formula, symmetry, system, method, "relative coherence contribution to the lattice thermal conductivity at 300 K (BTE, r2SCAN, one element's mass changed) [%]", four-phonon scattering fraction for heat-carrying modes at 300 K from the Boltzmann transport equation with r2SCAN and an altered atomic mass for one element [%], "Λ_50 at 300 K (phonon BTE, r2SCAN, mass of one element changed) [nm]", r2SCAN phonon thermal conductivity in the a direction at 300 K from Boltzmann transport theory with one element's mass artificially altered [W m⁻¹ K⁻¹], "κ_l,b (300 K, BTE, r2SCAN, mass substitution on one element) [W m⁻¹ K⁻¹]", "lattice thermal conductivity along the c axis at 300 K (BTE, r2SCAN, one element's mass modified) [W m⁻¹ K⁻¹]"
AlSb, F-43m, "temperature: 300, mass of: Al, mass: 50.0", "Boltzmann equation in r2SCAN+rVV10, with Al's mass set to 50", 0.53, 26.8, 1077, 59.68, 59.68, 59.68